Computed values

[r²SCAN+rVV10] α-cristobalite SiO2(101) slab bearing 4.9 single silanols (≡Si-OH) per square nanometer of surface, band of the symmetric C-H stretch of CH3 bonded to O (2 modes per cell) at the reacting site after the step O-Hf(OMe)3* + H2S → O-Hf(OMe)2(SH)* + MeOH (earlier: Hf(OMe)4 monomer binds at O-H and loses OMe as MeOH), lateral cell size 1.6 nm² (remark: such values missed their lab check in r2SCAN+rVV10; the product may have lower forms): intensity-weighted mean harmonic frequency = 2988 cm^-1, Morse-corrected vibrational frequency = 2856 cm^-1, harmonic vibrational frequency upon H-to-D isotopic substitution = 2138 cm^-1